Simulation summary

Compound	Symmetry	System	Functional	Remark	Result
sodium scandium selenide (NaScSe2)	P-3m1	-	DFT (PBEsol)	-	lowest optical-branch frequency at the BZ center (negative for an imaginary mode) 120.6 cm⁻¹; isotropic average of the lattice thermal conductivity tensor at 300 K 4.351 W/m·K; 300 K lattice thermal conductivity (LTC) transverse to the c axis 5.435 W/m·K; c-axis lattice thermal conductivity at 300 K 2.184 W/m·K; direction-averaged lattice contribution to the thermal conductivity at 300 K with every element isotopically pure 4.447 W/m·K
Ge2Sn2S3Se	R3m	+2.25% shear strain between [1-100] and [0001]	r2SCAN meta-GGA	doubtful: it relaxed to a cell whose proportions differ from the given one's by over 8%	lowest optical-branch frequency at the BZ center (negative for an imaginary mode) 37.51 cm⁻¹